First-principles data

Cu4Ag3Sn3 (P3m1) by r²SCAN (remark: doubtful) -> density of states N(E) averaged over approximately EF ± 0.2 eV 0.350 states/eV per atom
In2Sb7 (P-31m) by vdW-DF2 (remark: doubtful) -> density of states N(E) averaged over approximately EF ± 0.2 eV 0.443 states/eV per atom
Sc2Fe4SiGeC2 (Amm2) by LDA (remark: doubtful: the average over energy may be far from the value at the Fermi level itself, and can even change the other way) -> density of states N(E) averaged over approximately EF ± 0.2 eV 0.909 states/eV per atom
Mn4Fe2GeSi (P-4m2), -3.6% biaxial strain in the (001) plane by PBEsol (remark: doubtful) -> density of states N(E) averaged over approximately EF ± 0.2 eV 0.516 states/eV per atom, near-EF spin polarization 56.16 %, largest single-site spin moment (m_max) 2.291 Bohr magnetons, E_strain 31.77 meV atom⁻¹, direction-averaged in-plane stress σip (positive for tension) -12.20 GPa